Si(100)-(2×1), with one NH2 and one H on each dimer, and every NH2 on the same side of the row, Si atom (in ClH2Si; bonded to 2 H and Cl, and to N of the surface) of reacted SiH2Cl2 (split into ClH4NSi (with NH2 from the slab, with no bond to the surface) and Cl (on Si)), coverage 0.85 per nm² by r2SCAN on r2SCAN+rVV10 geometries (remark: other products may be lower) -> Bader charge on Si in the ground state 2.80 e, final-state partial charge on Si from Bader analysis, including the charge of the core hole 2.26 e, Bader electron gain ΔN of the adsorbate in response to core ionization (overestimates the transferred charge) 0.35
beta-Si3N4 (space group P63/m), Sc on Si's site, charge -1, atom: Si with 4 N at 1.66 to 1.75 Å, 3.0 Å from the defect by r²SCAN -> ground-state Bader charge of Si 3.09 e, change in Si Bader charge relative to the perfect crystal 0.01 e
4H-silicon carbide, F incorporated on the C sublattice (FC), 4H polytype, -1 charge state, C site with 4 Si neighbors at 1.88–1.90 Å by r²SCAN -> average Bader charge of 2 Si atoms 4.7 Å from the defect center 2.69 e, average Bader charge of 2 C atoms 5.1 Å from the defect center -2.75 e, Bader effective charge of an individual C atom at a distance of 5.5 Å from the defect center -2.75 e
adsorbate-free CoSi2(111) cut to expose an intact Si-Co-Si sandwich layer, surface Si atom (bonded to 3 Co and Si, and to C of the adsorbate; level with the adsorbate-free surface's top heavy atom) beside intact adsorbed MgCp2, surface coverage 0.91 nm⁻² by r2SCAN on r2SCAN+rVV10 geometries (remark: partly dissociated, with a bond stretched by over 18%) -> Bader charge on Si in the ground state 0.71 e, final-state partial charge on Si from Bader analysis, including the charge of the core hole -0.23 e
dried a-SiO2 with strained, exposed Si atoms and 1.4 free OH groups per nm², surface Si atom (bonded to 4 O, and to O of the adsorbate; 1.5 Å below the adsorbate-free surface's top heavy atom) beside intact adsorbed butanal, surface coverage 0.69 nm⁻² by r2SCAN on r2SCAN+rVV10 geometries (remark: one small patch, and a learned potential made the glass; the surface is metastable, as it has a lower form; at best metastable, as a reacted form is lower) -> Bader charge on Si in the ground state 3.23 e, final-state partial charge on Si from Bader analysis, including the charge of the core hole 3.35 e
adsorbate-free (100) surface of Si0.5Ge0.5 with p(2×2)-ordered tilted dimers, surface Si atom (bonded to 2 Si and Ge; 0.9 Å below the surface's top heavy atom) by r2SCAN on r2SCAN+rVV10 geometries (remark: one random arrangement of the alloy; less sure, as electrons probably drifted into a level that the hole pulls down) -> final-state partial charge on Si from Bader analysis, including the charge of the core hole -0.97 e
bare NiSi(010), in the setting Pnma, whose b is the shortest axis, surface Si atom (bonded to 4 Ni and Si, and to C of the adsorbate; level with the adsorbate-free surface's top heavy atom) beside intact adsorbed COS, coverage 0.89 per nm² by r2SCAN on r2SCAN+rVV10 geometries (remark: the thin slab distorts; the surface is metastable, as it has a lower form) -> Bader charge on Si in the ground state 0.91 e, final-state partial charge on Si from Bader analysis, including the charge of the core hole 0.07 e
amorphous Al2O3 with 7.2 OH per nm², Si atom (bonded to 3 Cl and Si, and to O of the surface) of intact adsorbed Si2Cl6, coverage 0.90 per nm² by r2SCAN on r2SCAN+rVV10 geometries (remark: one small patch, and a learned potential made the glass; the surface is metastable, as it has a lower form; a bond of the surface opens) -> Bader charge on Si in the ground state 2.39 e, final-state partial charge on Si from Bader analysis, including the charge of the core hole 1.52 e, Bader electron gain ΔN of the adsorbate in response to core ionization (overestimates the transferred charge) 0.22
La2O3(0001) (hexagonal, hydroxylated, 10.0 OH/nm²), Si atom (in C3H9Si; bonded to 3 C, and to O of the surface) of the adsorbed product of the step O-H* + SiMe3(NMe2) → O-SiMe3* + HNMe2, surface coverage 0.83 nm⁻² by r2SCAN on r2SCAN+rVV10 geometries (remark: one of several forms of this termination; the surface is metastable, as it has a lower form; the product may have lower forms) -> Bader charge on Si in the ground state 2.91 e